Simulation summary

Within GGA-PBEsol, P substituting for Si in diamond cubic Si [Fd-3m] (6.25% P) is found to have a calculated electronic gap between occupied and empty levels of 0.000 eV.
A neutral S vacancy (V(S)) (site 3 of 3) in orthorhombic Pb₄S₅Sn [Immm, No. 71] (30-atom cell) was studied in LDA, where its calculated electronic gap between occupied and empty levels equals 0.000 eV.
Within WC, neutral antisite Ga on the Sb sublattice (Ga(Sb)) in CuAu-ordered GaInSb₂ (32-atom cell) is found to have a calculated electronic gap between occupied and empty levels of 0.000 eV.
A substitutional N impurity (N(C)) in a sheet of carbon (C) (1 in 32) was studied in GGA-PBE, where its calculated electronic gap between occupied and empty levels equals 0.000 eV.
Within WC, substitutional W on the Nb site (W(Nb)) in orthorhombic MnNbO₄ [Cmmm, No. 65] (1 in 6) is found to have a calculated electronic gap between occupied and empty levels of 0.000 eV.
Within HSE03, neutral antisite Si on the Ge sublattice (Si(Ge)) in monoclinic GeNiRuSi [P2₁, No. 4] (32-atom cell) is found to have a calculated electronic gap between occupied and empty levels of 0.044 eV.
Within r2SCAN+rVV10, Fe substituting for Mo (next to 6 Te) in Mo2SSeTe2 [P3m1] (1 in 8) is found to have a calculated electronic gap between occupied and empty levels of 0.000 eV.
Substitutional S on the As site (S(As)) (site 1 of 4) in monoclinic As₄In₅P [Cm, No. 8] (1 in 12) was studied in GGA-PBEsol, where its calculated electronic gap between occupied and empty levels equals 0.000 eV.
Within rev-vdW-DF2, a neutral Mo vacancy (V(Mo)) (next to 6 Te) in trigonal Mo₂SeTe₃ [P3m1, No. 156] (24-atom cell) is found to have a calculated electronic gap between occupied and empty levels of 0.000 eV.
Within GGA-PBEsol, substitutional Si on the As site (Si(As)) (site 2 of 5) in trigonal Al₂As₅Ga₄Sb [P3m1, No. 156] (1 in 15) is found to have a calculated electronic gap between occupied and empty levels of 0.000 eV.
A neutral Ni vacancy (V(Ni)) in wolframite-type nickel tungsten oxide (24-atom cell) was studied in LDA (remark: not the ground state), where its calculated electronic gap between occupied and empty levels equals 0.000 eV.
A neutral S vacancy (V(S)) in galena (lead monosulfide) (32-atom cell) was studied in optB86b-vdW, where its calculated electronic gap between occupied and empty levels equals 0.000 eV.
Within HSE06@PBE, N substituting for O (next to 1 Nb and 2 Ta) in TaNbO5 [Pmc21] (1 in 20) is found to have a calculated electronic gap between occupied and empty levels of 2.162 eV, a net spin magnetic moment per cell of 1 Bohr magnetons and a maximum local spin moment of 0.247 Bohr magnetons.
Within vdW-DF2, a neutral Mo vacancy in 2H-MoS2 [P63/mmc] (under +1% of biaxial strain in the (0001) plane, 24-atom cell) (remark: doubtful: the moment doesn't fit the electron count, so bands are partly filled on this k-mesh) is found to have a calculated electronic gap between occupied and empty levels of 0.000 eV.
Within LDA, a neutral Mo vacancy in W2MoSi6 [C222] (36-atom cell) is found to have a calculated electronic gap between occupied and empty levels of 0.000 eV.
As substituting for Se in MoSSe [P-6m2] (under +2% of biaxial strain in the (0001) plane, 1 in 8) was studied in rev-vdW-DF2, where its calculated electronic gap between occupied and empty levels equals 0.000 eV.
A neutral Se vacancy (V(Se)) in tetragonal Pb₂SeTe [P4mm, No. 99] (32-atom cell) was studied in GGA-PBEsol, where its calculated electronic gap between occupied and empty levels equals 0.000 eV.
Within r²SCAN, In2GaAs3 [P3m1] is found to have a calculated electronic gap between occupied and empty levels of 0.110 eV.
Within HSE06+D3(BJ), substitutional Ga on the Sn site (Ga(Sn)) (next to 4 S and 2 Se) in rhombohedral S₅Se₃Sn₄ [R3m, No. 160] (12.5% Ga) is found to have a calculated electronic gap between occupied and empty levels of 0.000 eV.
Within PBE+D3, a neutral N vacancy (site 8 of 8) in SiGe5N8 [Pm] (28-atom cell) is found to have a calculated electronic gap between occupied and empty levels of 0.000 eV.
Within GGA-PBEsol, shandite-type Co₃S₂Sn₂ is found to have a calculated electronic gap between occupied and empty levels of 0.000 eV.
Substitutional Br on the Se site (Br(Se)) (site 2 of 3) in rhombohedral Hg₂Mg₂Se₃Te [R3m, No. 160] (1 in 12) was studied in GGA-PBEsol, where its calculated electronic gap between occupied and empty levels equals 0.000 eV.
A neutral W vacancy in Li2SnWO6 [R3] (40-atom cell) was studied in HSE06@PBE, where its calculated electronic gap between occupied and empty levels equals 1.636 eV, its net spin magnetic moment per cell equals 6 Bohr magnetons and its maximum local spin moment equals 0.499 Bohr magnetons.
Within r2SCAN0, a neutral Ta vacancy in Al2TaNbO8 [Pnc2] (48-atom cell) is found to have a calculated electronic gap between occupied and empty levels of 3.808 eV, a net spin magnetic moment per cell of 5 Bohr magnetons and a maximum local spin moment of 1.124 Bohr magnetons.